compound; symmetry; system; theory; remark; result
CuI* → Cu* + I* on Al-terminated θ-CuAl2(001); -; -; harmonic transition-state theory on rev-vdW-DF2; "this method missed its lab check on barriers; the surface itself rearranges; the saddle has no imaginary mode on a rigid slab"; base-10 logarithm of the per-site reverse rate constant in s⁻¹ at 300 °C and unit coverages 11.4
clean Au(111) single-crystal surface; -; ordered monolayer of the thiol C10H5F17S (R-SH → RS* + ½ H2, R = 1H,1H,2H,2H-perfluorodecyl), 3.43 molecules/nm², 1 per cell; r²SCAN+rVV10 on rev-vdW-DF2 geometries; "this kind of calculation missed its lab check; without the metal adatoms that real thiolates bind; such changes were mostly too negative; without the herringbone reconstruction"; change in work function after coating (Δφ) -0.03 eV
the reaction CHCHCHCHCHCO* → CCHCHCHCHCO* + H* on Rh(111); -; -; r²SCAN+rVV10//rev-vdW-DF2; "not checked against measurements; the slab's lower magnetic state isn't used"; ΔE of reaction with adsorbates at infinite separation -0.30 eV
rutile-phase TiO2 containing 1 Mg in place of Ti and 1 vacant O site per 16 formula units; -; lowest-energy ordering found, stress-free Cm structure, ideal rutile setting with a ≤ b, clamped single-domain response at 0 K; r²SCAN+rVV10 with PBEsol's Born charges and ε∞; "this method missed its lab check; the cell is polar, so this may be a frozen ferroelectric's response; undoped rutile TiO2 comes out much too soft"; "effective dielectric constant along the b axis over a ±1 MV/cm field range 140; polarization change ΔP along b under a field of 1 MV/cm applied in the stiffer sense 11.74 μC/cm2; ESD at 1 MV/cm along b (stiffer bias polarity) 5.15 J/cm³; b-axis polarisation at 1 MV/cm relative to zero field (softer sense) 12.96 μC/cm2; energy storage density at 1 MV/cm along b, in the softer direction 5.69 J/cm³"
gas-phase dissociative electron attachment e⁻ + GaMe3(PH3) → GaMe3⁻ + PH3; -; -; ωB97M-V//ωB97X-D3(BJ); not checked against measurements; minimum energy thermochemically required for the reaction at 0 K 0.45 eV
slab model of the orthorhombic Pca21 HfO2 (001) surface (free-standing, 12 cation layers); -; polar axis: c, adsorbates: none, face labels: as-cut polarization; r²SCAN on r²SCAN+rVV10 geometries; "not checked against measurements; the film left that phase as it relaxed, and what it became depends on the search; the phase may yet survive in DFT; a lower form may have been missed"; "slab energy in excess of the bulk crystal divided by the total area of both surfaces 1.737 J/m²; energy with respect to the bulk monoclinic (P21/c) phase 298.4 meV per cation; vacuum level offset ΔE_vac (positive polar face minus negative polar face) 0.02 eV"
gas-phase negative ion formation via e⁻ + CFClBrI → CFClBr⁻ + I; -; -; r²SCAN-D4//ωB97X-D3(BJ); not checked against measurements; minimum energy thermochemically required for the reaction at 0 K -0.42 eV
ordered Hf0.5Zr0.5O2; No. 65; As replacing O (As_{O}), site 4g, first coordination shell of 1 Hf and 2 Zr, d_avg = 2.10 Å; r²SCAN with HSE06 band edges; "the host's gap may be too narrow; this method missed its lab check"; "(1-/3+) CTL above the VBM 3.11 eV; (1-/3+) CTL below the CBM 2.18 eV"
MgO; Fm-3m; Zn on Mg's site, neutral; PBEsol (partly with r²SCAN force constants) + T-matrix and Boltzmann transport; the same calculation in r2SCAN missed its lab check; "kL (300 K, defect conc. 1e17 cm⁻³) 54.2 W/m-K; lattice thermal conductivity κL (300 K, 1e18 defects/cm³) 54.1 W/m-K; lattice thermal conductivity at 300 K for a defect concentration of 1 × 10¹⁹ cm⁻³ 52.8 W/m-K; lattice contribution to the thermal conductivity at 300 K with 1 × 10²⁰ defects per cm³ 46.0 W/m-K; 300 K lattice thermal conductivity at a defect density of 1E21 cm-3 28.2 W/m-K"
reaction TiCp2* → Ti(Cp)* + (Cp)* on Al-terminated Al3Ti(110); -; -; optB88-vdW//rev-vdW-DF2; "the same calculation in rev-vdW-DF2 missed its lab check; a bond is so stretched that an adsorbate may be little more than its pieces"; activation energy from the adsorbed reactant 0.08 eV
atomic O adsorbed on amorphous Al2O3 with 7.2 OH per nm²; -; coverage 0.90 per nm²; rev-vdW-DF2//r²SCAN+rVV10; "not checked against measurements; one small patch, and a learned potential made the glass; the surface is metastable, as it has a lower form; at best metastable, as a reacted form is lower in r2SCAN+rVV10; a bond of the surface opens"; "adsorbate binding energy Eb (more negative = stronger binding) -2.16 eV; ΔE_ads relative to ½ O2(g) 0.92 eV"
Si-doped InP (F-43m, 6.25% of P sites substituted, 1.2×10²¹ cm⁻³); -; periodically repeated neutral impurity, at the pure host's r2SCAN+rVV10 lattice constants, SOC not included; TASK on r²SCAN geometries; the same calculation in HSE06 missed its lab check; computed Eg(doped) − Eg(undoped), taken between host-like band edges -0.082 eV
gas-phase dissociative electron attachment e⁻ + AsH2(SiMe3) → AsH2 + SiMe3⁻; -; -; B2GP-PLYP-D3(BJ)//ωB97X-D3(BJ); not checked against measurements; minimum energy thermochemically required for the reaction at 0 K 2.17 eV
aqueous cleavage of the Si-O bond of SiH2(OSiH3)-OSiH3 (a cluster model of hydrogen silsesquioxane) by water (helped by H3PO4); -; associative attack at 1 molar etchant, with 3 more water molecules included explicitly; B3LYP-D4/C-PCM; this method missed its lab check; increase in Gibbs energy at 25 °C across the pair of points setting the barrier in ωB97M-V 79.9 kJ mol⁻¹
a free-standing (111) film of 5 cation layers cut from polar orthorhombic (Pca21) ZrO2; -; polar axis c, with 1 × (O replaced by 2 F) on each face per 46 Å² cell; r²SCAN+rVV10; "not checked against measurements; it may have no barrier to the lower form; only metastable"; "average bond length d_avg in cation layer 1 counted from the face on the positive side of the polarization 2.111 angstrom; average bond length d_avg in cation layer 2 counted from the face on the positive side of the polarization 2.139 angstrom; average bond length d_avg in cation layer 3 counted from the face on the positive side of the polarization 2.134 angstrom; average bond length d_avg in cation layer 4 counted from the face on the positive side of the polarization 2.132 angstrom; average bond length d_avg in cation layer 5 counted from the face on the positive side of the polarization 2.104 angstrom"
N2O adsorbed on bare Cu(111); -; coverage 1.14 per nm², intact; r²SCAN+rVV10; at best metastable, as a reacted form is lower in r2SCAN+rVV10; "shortest nonbonded O···Cu distance between adsorbate O and surface Cu 3.03 angstrom; largest change in N–O bond distance upon adsorption 0.002 angstrom; largest Δr(N–N) upon adsorption 0.001 angstrom"